Computed values

Q: What does HSE give for S on Si's site in diamond cubic Si in Fd-3m (charge +1, spin 1/2, about C3v symmetry, nucleus: Si with 4 Si at 2.35 to 2.37 Å, 3.77 Å from the atom with the most spin, mean of 6 alike)?
A: The net spin on the atom (in its Voronoi cell) is 0.010 electrons, the net s spin on the atom (in its PAW sphere) is 0.001 electrons, the net p spin on the atom (in its PAW sphere) is 0.001 electrons and the net d spin on the atom (in its PAW sphere) is 0.001 electrons.

Task: estimate the HSE06-D3(BJ)//r2SCAN+rVV10 result for the reaction [C4H9O3P]H* + MoCl5 → [C4H9O3P]MoCl4* + HCl at a full inhibitor layer of butylphosphonic acid (bound by BuPO3H2 + OH* → PC4H10O3* + H2O; 5.6 per nm²) on Cu2O(100) with 5.6 bridging OH per 100 Å² (model for the native oxide on copper) (in-plane cell area 1.43 nm²) (remark: not checked against measurements; from a constrained structure, not a true saddle; its electronic state is in doubt; the adsorbed precursor is ionized, so this holds only at about one per cell).
Answer: activation barrier (from the adsorbed state) 4.94 eV

Task: estimate the rev-vdW-DF2//r2SCAN+rVV10 result for a neutral As atom on Si's site in H-passivated Si(001)-(2×1) with −1.5% biaxial in-plane strain (in-plane supercell area 2.29 nm²) (remark: r2SCAN+rVV10 missed its lab check).
Answer: segregation energy from the ninth atomic layer to the sixth atomic layer (negative if favourable) 0.01 eV and segregation energy from the ninth atomic layer to the top atomic layer, with that site's H gone to the gas as ½ H2 (negative if favourable) -0.87 eV

Q: What does DD-RSH-CAM give for B on N's site in InAl7N8 in Cm (an ordered alloy, on the 2a site with 4 Al neighbours at a mean 1.94 Å) (remark: a further charge may be stable)?
A: The highest stable charge is 4 e and the lowest stable charge is -2 e.

Q: What does GGA-PBEsol give for Si_Co-V_Co pair in CoSi (cobalt monosilicide) in P2_13 (remark: the same calculation in r2SCAN missed its lab check on diffusion in compounds)?
A: The effective formation energy (stoichiometric crystal at 300 °C) is 5.29 eV.

Task: estimate the r2SCAN+rVV10 result for the reaction PH2* → PH* + H* (decomposition of an adsorbed fragment; the group's H moves to a surface Ge atom that is bonded to its site, and its P atom bonds to a surface Ge atom that is bonded to its site) at neighbouring atoms of two dimers in one row (Ge-PH2 and Ge-H) on clean Ge(001)-(2×1) apart from the reaction site (in-plane supercell area 2.56 nm²).
Answer: zero-point correction to the activation barrier -0.07 eV and zero-point correction to the reaction energy -0.01 eV

Task: estimate the B2GP-PLYP-D3(BJ)//ωB97X-D3(BJ) result for the gas-phase dissociative ionization e⁻ + MoCp(OMe)2 → MoCp(OMe)⁺ + OCH3 + 2 e⁻ (remark: not checked against measurements).
Answer: thermochemical threshold energy at 0 K 9.17 eV

Q: What does r2SCAN+rVV10 give for a surface Ir atom (bonded to H and 9 Ir, and to B of the adsorbate; 0.1 Å above the adsorbate-free surface's top heavy atom; one of 2 alike) beside reacted B2H6 (split into B2H3 (on Ir) and 3 × H (on Ir)) on bare Ir(111) surface (adsorbed at an areal density of 0.98/nm²) (remark: other products may be lower)?
A: The bond length Ir-H is 1.71 Å, the shortest bond length Ir-Ir is 2.70 Å, the longest bond length Ir-Ir is 2.79 Å and the bond length Ir-B (to the adsorbate) is 2.12 Å.

Q: What does r²SCAN give for interstitial hydrogen in an orthorhombic-phase Hf0.5Zr0.5O2 stack with (001)-oriented tungsten top and bottom electrodes (separation of 1.4 Å from the electrode's top atomic plane facing interface 1, areal concentration 7.5×10¹³ cm⁻²) (remark: one site in one model; only its sign was checked against measurements)?
A: The shift of the electron barrier (positive if the effective work function rises) is 0.00 eV.

Q: What does r2SCAN+rVV10 give for ZrO2, tetragonal, S.G. P42/nmc, 6.25% of cation sites occupied by Si (on a (111) polar-phase template at -3% epitaxial strain, in its own energetically favored orientation, one Zr30Si2O64 quasirandom configuration) (remark: the tetragonal cell is distorted, and is tetragonal only on average)?
A: The mean Bader charge of Si is 3.31 e, the mean Bader charge of Zr is 2.69 e and the mean Bader charge of O is -1.36 e.

Task: estimate the r²SCAN result for BaGe3 in P63/mmc (r2SCAN structure).
Answer: ballistic conductance per area (across the (0001) plane) 0.673 ×10¹⁵ S/m², ballistic conductance per area (across the (10-10) plane) 0.184 ×10¹⁵ S/m², ballistic conductance per area (across the (11-20) plane) 0.190 ×10¹⁵ S/m² and ballistic conductance per area (across the (10-11) plane) 0.555 ×10¹⁵ S/m²

Q: What does scalar-relativistic r2SCAN give for an isolated pair of neutral Mg and Ag atoms (lowest electronic state found, relative to the separate atoms) (remark: not checked against measurements)?
A: The interaction energy (0.2 Å apart) is 10227.3 eV, the interaction energy (0.25 Å apart) is 6277.4 eV, the interaction energy (0.3 Å apart) is 4126.0 eV, the interaction energy (0.35 Å apart) is 2873.5 eV, the interaction energy (0.4 Å apart) is 2059.1 eV and the interaction energy (0.45 Å apart) is 1483.9 eV.

Q: What does r2SCAN on r2SCAN+rVV10 geometries give for the reaction Si-OH + HCl → Si-Cl + H2O of one molecule with one Si-OH bond in amorphous SiO2 with one OH group to six Si (modelled as Si36O75H6) (lowest found in a search over such bonds) (remark: the same calculation in r2SCAN+rVV10 missed its lab check on reaction energies; the glass is a bond-switching model)?
A: The reaction energy (from the free gas and the empty glass, with the by-product removed to the gas, negative if favourable) is 0.21 eV.

Task: estimate the r²SCAN result for an Ar interstitial (Ar(i)) in TiN (titanium nitride) in Fm-3m (another low site, Ar takes a site of N and pushes that atom out, Ar next to 4 N and 6 Ti, host N displaced off the lattice sites, 0.55 Å from the nearest ideal N site) (remark: not checked against measurements; the small cell strains the interstitial, raising its energy).
Answer: relative energy (above r2SCAN's most stable site, which has Ar next to 6 N and 6 Ti, host N displaced off the lattice sites; without zero-point energy) 0.07 eV

Task: estimate the transition-state theory on HSE06-D3(BJ)//r2SCAN+rVV10 result for the reaction O-H* + Hf(OiPr)4 → O-Hf(OiPr)3* + iPrOH (Hf(OiPr)4 = tetraisopropoxohafnium) on SiOCH, modeled as methylated amorphous SiO2 with 2.8 Si-CH3 and 1.4 OH per nm² (1.45 nm² supercell, gas pressure 10 Pa) (remark: r2SCAN+rVV10 missed its lab check on sticking probabilities; one patch of a glass that a learned potential made; the slab may have a lower form).
Answer: log10 of the net rate per site in s⁻¹, ignoring competing reactions (150 °C) 4.1, log10 of the net rate per site in s⁻¹, ignoring competing reactions (250 °C) 4.1, log10 of the net rate per site in s⁻¹, ignoring competing reactions (350 °C) 4.0 and log10 of the net rate per site in s⁻¹, ignoring competing reactions (450 °C) 3.5

Q: What does HSE give for a Cr interstitial (Cr(i)) in InAs (indium arsenide) (remark: this charge state isn't settled)?
A: The distance from the Cr atom to its nearest neighbour, As (charge +1) is 2.65 Å.